DFT results

crystal, space group, functional, energy of formation [eV per atom]
RbSeO2F, P21/m, r2SCAN, -1.65
ZnSbBO5, "C2/c, no. 15", r2SCAN, -1.84